Simulation summary

Ga<sub>2</sub>TeSe [P6<sub>3</sub>mc, No. 186], two-dimensional crystal, 1-layer
functional: r²SCAN+D3(BJ)
mean electron mass: 0.17 m_e

Si<sub>2</sub>CSn [R3m, No. 160]
functional: DFT-PBE
lattice constant a: 3.722 Å
lattice constant c: 18.39 Å
density: 4.221 g/cm³
mean distance to the nearest neighbour: 2.099 Å
mean distance from Sn to its 3 nearest neighbours: 2.271 Å

Al<sub>3</sub>GaP<sub>2</sub>Br<sub>2</sub>, two-dimensional crystal
functional: HSEsol
remark: doubtful: it includes the strain energy of another functional's geometry
energy of mixing from Al2PBr and Ga2PBr as such sheets: -24.61 meV/atom

Be<sub>2</sub>Zn<sub>4</sub>S<sub>3</sub>Se<sub>3</sub> [P1, No. 1]
functional: DFT-PBEsol
lattice constant a: 3.765 Å
lattice constant b: 7.541 Å
lattice constant c: 8.429 Å